| compound | symmetry | case | theory | remark | result |
|---|---|---|---|---|---|
| baddeleyite-type HfO2 | - | Sn–Ta complex (Sn_Hf–Ta_Hf), total spin moment of 1 μB in the -2 charge state and 2 μB in the -3 charge state | HSE06 | the pair isn't bound at some charges; the host also self-traps holes; such energies were too low in their lab check | photon energy of vertical emission on hole capture at charge -3, if radiative 4.76 eV |
| Ga2O3 with an amorphous structure | - | O atom (bonded to 3 Ga; 3.18 Å from the defect) at interstitial H (charge -1; as H on metal; nearest metals Ga at 1.6 Å, Ga at 2.5 Å, Ga at 3.0 Å, Ga at 3.2 Å and Ga at 3.3 Å) | r2SCAN | not checked against measurements; a learned potential made the glass; usually not the lowest form at this charge; includes a lasting rearrangement of the glass; without the cell's charged background, about 0.2 eV higher per unit of positive charge; with the core hole its sign may differ | O 1s binding energy shift without final-state effects, relative to the O average in the defect-free film -0.30 eV; initial-state ΔBE(O 1s) vs. the same atom without the defect -0.41 eV |
| Ruddlesden-Popper Sr4Ti3O10 with 2 Ba for Sr in 2 formula units | - | lowest arrangement found, stress-free, space group Cm, the ideal Ruddlesden-Popper cell's axes a ≤ b, single domain at 0 K and fixed strain | PBEsol | the same calculation in r2SCAN+rVV10 missed its lab check; functionals disagree on whether it's polar; seems to include a switch that may be irreversible; the cell is polar, so this may be a frozen ferroelectric's response | dielectric constant along b between fields of ±1 MV/cm 189; polarisation response to a 1 MV/cm field along b, in the less polarisable sense 12.35 μC/cm²; energy storage density at 1 MV/cm along b, in the stiffer direction 4.52 J/cm³; b-axis polarization induced by a 1 MV/cm field of the softer polarity 21.02 μC/cm²; stored energy density ∫E dP from 0 to 1 MV/cm along b, on the softer side of the P–E curve 4.48 J/cm³ |
| rearranged amorphous SiO2 with OH, then modified by adding 2.8 HCl per nm² | - | recoil ejection of Cl from the surface, kick along the outward normal to the Cl atom, which has no covalent bonds to the surface and lies 0.25 Å below the highest atom, 1.45 nm² cell at 0 K, one trajectory after a recoil of 1.915 eV, the departing fragment being the kicked atoms with any ligands that hung on them, less any that have broken away | r²SCAN molecular dynamics | may be off, as the trajectory didn't conserve energy well; a learned potential made the glass | normal kinetic energy of the departing fragment at 185.8 fs 0.27 eV; normal kinetic energy of the departing fragment at 233.8 fs 0.15 eV |
| 4H-SiC | - | F dopant on a C site complexed with a vanadium dopant on a Si site, 4H polytype, charge +2, spin 1, on the hexagonal site of C and the quasi-cubic site of Si, about C1 symmetry, nucleus: F with 1 Si at 1.86 Å and 1 V at 2.06 Å, part of the defect, 2.06 Å from the atom with the most spin | r²SCAN on HSE06 geometries | in a test radical the isotropic part was over 25% off the all-electron value | isotropic part of the fluorine-19 hyperfine coupling 31.0 MHz; anisotropic ¹⁹F hyperfine constant b (A∥ = a + 2b) -7.77 MHz |
| SiH2Cl2(ads) → SiH2Cl(ads) + Cl(ads) on Si-terminated NiSi2(111), CO-precovered at 7.8 nm⁻² | - | supercell area of 1.15 nm² | harmonic transition-state theory on r²SCAN+rVV10//rev-vdW-DF2 | the same calculation in rev-vdW-DF2 missed its lab check on clean surfaces' barriers; the surface itself rearranges; the layer rearranges into a lower form than its reference; an adsorbed state may be short-lived; the layer has a lower arrangement that the search missed; counts from the reactant's rearranged layer; the top may be too high, as its layer is in a higher form than the reactant's; the layer is metastable | log10 k_fwd (s⁻¹) at 200 °C 6.0; log10 k_fwd (s⁻¹) at 300 °C 7.0; log10 k_fwd (s⁻¹) at 400 °C 7.8 |
| baddeleyite (ZrO2) | - | N–Ti complex (N_O–Ti_Zr), ground-state configuration in each charge state | DD-r²SCAN | the supercell may bias an open shell's anisotropy; not checked against measurements | lowest diagonal component of the elastic dipole tensor in its principal axes, for charge state +2 and a Fermi level at the valence band edge (positive if it swells the crystal) -7.5 eV; intermediate principal value of the force dipole tensor (elastic dipole, positive for dilation of the crystal) in the +2 charge state, EF at the valence band top -5.7 eV; largest principal value of the elastic dipole tensor in charge state +2 with the Fermi level at the VBM (positive for lattice expansion) 0.8 eV |
| Cu | Fm-3m | cleavage through a sheet of Ru on Cu sites in the (111) plane, ruthenium sheet concentration 6.03/nm², equivalent to 1 in every 3 primitive planar cells, neutral supercell, split at an interlayer distance of 2.06 Å | PBEsol on rescaled r²SCAN geometries | not checked against measurements; may be of another magnetic state | relaxed W_sep (total for the two surfaces) 3.52 J/m^2 |
| interstitial Mo in amorphous Na2Si2O5 | - | charge +2, Fermi level at the gap centre, ⟨lowest-energy site⟩ averaged over the simulation cells | r²SCAN+rVV10 on r²SCAN geometries | not checked against measurements; a learned potential made the glass | solution energy with respect to elemental bulk Mo 1.99 eV; E_sol (ref. free Mo atom) -4.00 eV |
| aqueous hydrolysis of the silicon model compound Si(SiH3)F2-SiH3 at the Si-Si bond | - | extra explicit H2O: 2, medium: pure water, mechanism: associative | DLPNO-CCSD(T)/CBS//B3LYP-D4 plus ωB97M-V/SMD solvation | this method missed its lab check | effective activation Gibbs energy at 25 °C (maximum rise above the lowest preceding minimum, reactants included) 107.1 kJ/mol; log₁₀(k_TST/s⁻¹) per bond (pure H₂O, 25 °C) -6.0 |
| initially bare diamond(100), with symmetric dimers (2×1), after adsorbing 1.0 HCl per nm² | - | 1.01 nm² cell | rev-vdW-DF2//r²SCAN+rVV10 | r2SCAN+rVV10 missed its lab check on level shifts; r2SCAN+rVV10's magnetism here may be an artefact | change in the vacuum level from the unmodified surface, with potentials aligned deep in the slab -0.13 eV |
| GaP | - | N–S complex (N_P–S_P), charge +1, atom: S with 4 Ga at 2.43 to 2.52 Å, part of the defect | r2SCAN | - | ground-state Bader charge of S -0.88 e |